DFT results

When SrCaRh4Sn4 in Cmmm (-1.5% uniaxial strain along [001]) is calculated with PBEsol+DMFT, the largest long-lived d-shell local moment in the paramagnetic state is 0.033 Bohr magnetons, the largest instantaneous d-shell magnetic moment is 1.137 Bohr magnetons and the quasiparticle mass enhancement 1/Z is 1.066.
When Ga4 Sb2 Sn1 Te1 in I-42m, No. 121 is calculated with HSE06, the volume per atom is 29.5 Å3/atom.